DFT results

formula	symmetry	theory	remark	ΔH_f [eV/atom]	expt.
Ba2GaSn6	No. 225	DFT-HSE06	doubtful: it includes the strain energy of another functional's geometry	-0.33	-
chalcopyrite AgAlS2	I-42d	MACE-MPA-0 (machine-learned potential)	-	-0.77	-
calcium metasilicate	No. 63	mBEEF	doubtful: it includes the strain energy of another functional's geometry	-2.94	CaSiO3 (phase not stated): formation enthalpy = -378 kcal/mol (298 K)
CuBiO3	Pnma	MACE-MPA-0 (machine-learned potential)	-	-1.03	-
In3GaAl4Sb3As5	Pm	vdW-DF2	-	-0.33	-
Pd3Ni3Ag2AuIn6	No. 146	DFT-HSE06	-	-0.32	-
Zr2Pd2Cu2GaAl	P-4m2	PET-MAD-S 1.6 (machine-learned potential)	-	-0.59	-
Ba2Bi2O2Te3	No. 12	DFT-HSE06	doubtful: it includes the strain energy of another functional's geometry	-1.46	-
Pd8AuSn6	No. 148	DFT-PBEsol	-	-0.45	-
Al5As2Sb3	No. 8	MS2	doubtful: it includes the strain energy of another functional's geometry	-0.35	-
Cu2Sb3	No. 167	DFT-r2SCAN	doubtful: it includes the strain energy of another functional's geometry	0.10	-
SrCo2N2	No. 140	PET-OMat-S (machine-learned potential)	-	-0.40	-